When an O vacancy binding two H atoms in amorphous In-Ga-O (In:Ga = 1:1) (mean of the values at the individual sites) is calculated with DD-PBE0 (remark: a learned potential made the glass; not checked against measurements), the energy of reaction per H for incorporation of H from H$_2$ gas into the vacancy, q = 0 before and 0 after filling, E$_F$ at CBM (negative = exothermic) is 0.04 eV and the energy of reaction per H for incorporation of H from H$_2$ gas into the vacancy, q = +2 before and 0 after filling, E$_F$ at CBM (negative = exothermic) is -0.39 eV.
When an O vacancy holding one H in amorphous Ga-Zn oxide (Ga:Zn = 1:1) (mean over sites) is calculated with HISS (remark: a learned potential made the glass; not checked against measurements), the energy of reaction per H for incorporation of H from H$_2$ gas into the vacancy, q = 0 before and +1 after filling, E$_F$ at CBM (negative = exothermic) is 0.36 eV and the energy of reaction per H for incorporation of H from H$_2$ gas into the vacancy, q = +2 before and +1 after filling, E$_F$ at CBM (negative = exothermic) is -1.58 eV.
We ran DFT-HSE06 on H_O (one H on an O site) in amorphous In-Ga-Zn oxide with In:Ga:Zn = 1:4:1 (mean of the values at the individual sites) (remark: a learned potential made the glass; not checked against measurements) and found that its energy of reaction per H for incorporation of H from H$_2$ gas into the vacancy, q = 0 before and +1 after filling, E$_F$ at CBM (negative = exothermic) is -0.13 eV and its energy of reaction per H for incorporation of H from H$_2$ gas into the vacancy, q = +2 before and +1 after filling, E$_F$ at CBM (negative = exothermic) is -0.84 eV.
When V_OH defect (one H inside an O vacancy) in amorphous In$_2$O$_3$ (10 sites averaged, 4 In around the site) is calculated with DFT-HSE06 (remark: a learned potential made the glass; not checked against measurements), the energy of reaction per H for incorporation of H from H$_2$ gas into the vacancy, q = 0 before and +1 after filling, E$_F$ at CBM (negative = exothermic) is -0.75 eV.